DFT results

Calculations on rutile TiO2 with 1 Zn for Ti and 1 interstitial Zn in 8 formula units (lowest arrangement found, stress-free, space group P1, the ideal rutile cell's axes a ≤ b, single domain at 0 K and fixed strain) with DFT-PBEsol (remark: the same calculation in r2SCAN+rVV10 missed its lab check; functionals give different forms of the rutile cell; functionals disagree over twofold along one direction; functionals disagree on whether it's polar; the cell is polar, so this may be a frozen ferroelectric's response; undoped rutile TiO2 comes out much too soft) yield a static relative permittivity ε$_{r}$ (lowest principal value) of 14.1, an intermediate principal static dielectric constant of 49.4 and a largest eigenvalue of the static dielectric tensor of 60.1.

Calculations on interstitial bromine (Br$_\text{i}$) diffusion in titanium silicide Ti$_{5}$Si$_{3}$ (space group P6$_{3}$/mcm) (slowest diffusion direction, parallel to the (001) plane) with r2SCAN+rVV10 + harmonic transition-state theory on rescaled r2SCAN geometries and vibrations (remark: not checked against measurements; one saddle of the network is mostly a move of host atoms, with an assumed prefactor) yield a log10 of the diffusion coefficient in m²/s at 100 °C of -96.8, a log10 of the diffusion coefficient in m²/s at 400 °C of -55.9, a log10 of the diffusion coefficient in m²/s at 800 °C of -36.9, an activation energy for diffusion from the Arrhenius slope at 400 °C of 6.79 eV and a log₁₀ of the diffusivity prefactor in m²/s at 400 °C of -5.1.

With DFT (r2SCAN), we obtain for an O atom (bonded to 1 In, 1 Ga and 2 Zn; 3.23 Å from the defect) at an O vacancy with one H 2.6 Å away (charge -1; as H on metal; the missing O was bonded to 1 In, 1 Ga and 1 Zn; the metals nearest to the vacant site are In at 1.5 Å, Ga at 1.6 Å, Ga at 2.6 Å, Ga at 3.5 Å and Ga at 3.6 Å) in InGaZnO$_{4}$ in the amorphous phase (remark: not checked against measurements; a learned potential made the glass; the structure isn't a minimum in HSE06; metals trap two of the electrons, and in HSE06 such forms are almost never as stable as charge +1; without the cell's charged background, about 0.2 eV higher per unit of positive charge; with the core hole its sign may differ) an initial-state O 1s binding energy relative to the average for oxygen in the defect-free film of 0.57 eV and an initial-state oxygen 1s core-electron binding energy minus that of the same atom without the defect of -0.18 eV.

Calculations on atomic H adsorbed on Si-terminated MnP-type RhSi(011) (axes b < a < c) precovered with 12.6 Si per nm² (1.58 nm² cell) with rev-vdW-DF2 (remark: this method missed its lab check on clean surfaces; the search may have missed a lower arrangement of the layer) yield a ΔE$_{f}$ (vs. H$_{2}$(g)) of -0.35 eV and a shift in adsorption energy vs. the clean surface (positive if weaker) of -0.06 eV.

With r2SCAN+rVV10, we obtain for the etch step *GaCl2 + *N + HF(g) + HF(g) → *GaCl2-F + *N-H + HF(g), where F is shared with Ga and Ga (HF splitting its H-F bond over GaCl2 and N, with a second HF as the proton's relay) on GaN(0001), with three Cl for every four top Ga atoms (1.05 nm² cell) (remark: the polar slab has an unscreened field) a zero-point correction to the co-adsorption energy of both molecules before reaction of 0.08 eV.

Calculations on technetium replacing zirconium in m-ZrO$_{2}$ (spin magnetic moments of 1 and 2 μB in charge states -2 and -3, respectively) with DFT (r2SCAN) (remark: the spin is unsure; a lower electronic state was found; one charge is never the lowest (negative U); one vibration describes it poorly; one charge would lose its carrier to a band; such barriers missed their lab check, and real ones can be far lower) yield a height of the crossing point above the initial-state minimum in the configuration coordinate diagram, electron capture at q = -2 of 0.85 eV.

Calculations on an O atom (bonded to 3 Ga and 1 Zn at 1.86 to 2.29 Å) in amorphous InGaZnO_x (In/Ga/Zn molar ratio 1/3/6) (melt-quench model no. 5, without defects) with r2SCAN with semicore states (remark: such values missed their lab check; a learned potential made the glass) yield a ¹⁷O QCC (C_Q) of 2.79 MHz.

With DFT-PBEsol, we obtain for a 3-atom Re cluster on Ta(110) (lowest form found, unreacted with the surface) (remark: the same calculation in r2SCAN+rVV10 missed its lab check) an island binding energy per atom with respect to well-separated adatoms (> 0 if bound) of 0.14 eV, a detachment energy of one atom to an isolated adatom of 0.44 eV, a formation energy per atom relative to the bulk metal of 1.03 eV and a mean adsorption energy per atom relative to free atoms (positive = exothermic) of 7.76 eV.

Calculations on rhodium replacing gallium in beta-Ga$_{2}$O$_{3}$ (charge +2, spin 1, on the Ga site with 6 O at a mean 2.00 Å, about Cs symmetry, nucleus: O with 1 Rh at 1.91 Å and 2 Ga at 1.91 to 2.05 Å, 1.91 Å from the atom with the most spin, mean of 2 alike) with r2SCAN on HSE06 geometries (remark: in a test radical the isotropic part was over 25% off the all-electron value) yield an isotropic ¹⁷O HFCC of -16.5 MHz and an anisotropic ¹⁷O hyperfine coupling constant b (A∥ = a + 2b) of -18.3 MHz.

With r2SCAN-D4/SMD//B3LYP-D4 with no outer waters, we obtain for the aqueous conversion of [Pb(C6H5O2)(H2O)2]⁺ (distorted seesaw, singlet, ligand bound by 1 phenolic O and 1 phenolic OH, protonated at coordinated phenolic O) to [Pb(C6H5O2)(H2O)3]⁺ (seesaw, singlet, ligand bound by 1 phenolic O, protonated at phenolic O) (balanced by liquid water; ligand, in any protonation state: catecholate) (remark: not checked against measurements) a standard free energy change ΔG° at 25 °C of 13.4 kJ/mol.

With DFT (r2SCAN), we obtain for an O atom (bonded to 3 Ga; 3.08 Å from the defect) at an O vacancy with two H 4.2 and 7.2 Å away (charge +2; as one H on metal and a hydroxyl; the missing O was bonded to 3 Ga; the metals nearest to the vacant site are Ga at 1.9 Å, Ga at 2.2 Å, Ga at 2.3 Å, Ga at 3.0 Å and Ga at 3.0 Å) in a-InGaO (In:Ga = 1:5) (remark: such values missed their lab check; a learned potential made the glass) a ¹⁷O QCC (C_Q) of 6.35 MHz and a quadrupolar asymmetry of 0.06.

With HSE06 on r2SCAN geometries, we obtain for an O atom (bonded to 3 Ga and 1 Zn; 3.53 Å from the defect) at interstitial H (charge -1; as a hydroxyl; nearest metals Zn at 2.4 Å, Zn at 2.4 Å, Zn at 2.5 Å, Zn at 2.6 Å and Ga at 2.7 Å) in a-GaZnO (Ga:Zn = 1:1) (remark: such values missed their lab check; a learned potential made the glass; metals trap two of the electrons; includes a lasting rearrangement of the glass) a ¹⁷O QCC (C_Q) of 2.39 MHz.